Calculations on a self-trapped hole in MgZnSe2 (P-4m2) with r2SCAN+rVV10 (remark: no self-trapped carrier was found) yield a self-trapping energy EST of 0.00 eV.
With DFT-r2SCAN, we obtain for a self-localized electron in AgCuHgSiSe₄ (No. 82) (remark: no self-trapped carrier was found) a self-trapping energy EST of 0.00 eV.
With DFT-r2SCAN, we obtain for a self-trapped hole in Bi6HfO8(PO4)2 (C2) a self-trapping energy EST of 0.53 eV, an energy level above the valence band maximum of 1.37 eV, a strain energy of the distorted lattice of 0.84 eV and a hopping activation energy Ea of 0.53 eV.
With r2SCAN+rVV10, we obtain for a self-localized electron in BiScTe₃ (No. 160) (remark: no self-trapped carrier was found) a self-trapping energy EST of 0.00 eV.
With DFT-r2SCAN, we obtain for a self-localized electron in SrLa₂S₂F₄ (No. 139) (remark: no self-trapped carrier was found) a self-trapping energy EST of 0.00 eV.
With DFT-r2SCAN, we obtain for a self-trapped hole in Sc2In4O9 (P-3c1) a self-trapping energy EST of 0.29 eV, an energy level above the valence band maximum of 1.21 eV, a strain energy of the distorted lattice of 0.92 eV and a hopping activation energy Ea of 0.13 eV.
Calculations on a self-localized electron in Ba₂HfSe₂S₂ (No. 139) with r2SCAN+rVV10 (remark: no self-trapped carrier was found) yield a self-trapping energy EST of 0.00 eV.
Calculations on hole self-trapping in MgHg₂Se₃ (No. 44) with r2SCAN+rVV10 (remark: no self-trapped carrier was found) yield a self-trapping energy EST of 0.00 eV.
Calculations on a self-localized electron in ZnAu₂F₈ (No. 14) with DFT-r2SCAN yield a self-trapping energy EST of 0.80 eV, an Ec − Et of 1.82 eV, a strain energy of the distorted lattice of 1.02 eV and a hopping activation energy Ea of 0.39 eV.
With DFT-r2SCAN, we obtain for a self-trapped hole in Ag4CdSi2S7 (Cc) (remark: no self-trapped carrier was found) a self-trapping energy EST of 0.00 eV.
Calculations on hole self-trapping in NaY(PO₄)F (No. 12) with DFT-r2SCAN yield a self-trapping energy EST of 1.09 eV, an energy level above the valence band maximum of 2.67 eV and a strain energy of the distorted lattice of 1.58 eV.
With DFT-r2SCAN, we obtain for hole self-trapping in SrCaO₂ (No. 141) a self-trapping energy EST of 0.45 eV.
With DFT-r2SCAN, we obtain for hole self-trapping in Sr₂SmSbO₆ (No. 14) a self-trapping energy EST of 0.67 eV, an energy level above the valence band maximum of 1.86 eV and a strain energy of the distorted lattice of 1.19 eV.
Calculations on a self-trapped electron in Mg3WN4 (Pmn21) with DFT-r2SCAN yield a self-trapping energy EST of 0.37 eV, an Ec − Et of 1.06 eV and a strain energy of the distorted lattice of 0.69 eV.
Calculations on a self-localized electron in Zn₂TeSe (No. 115) with r2SCAN+rVV10 (remark: no self-trapped carrier was found) yield a self-trapping energy EST of 0.00 eV.
Calculations on a self-localized electron in Pb₂B₂O₅ (No. 1) with DFT-r2SCAN yield a self-trapping energy EST of 0.18 eV, an Ec − Et of 1.09 eV and a strain energy of the distorted lattice of 0.91 eV.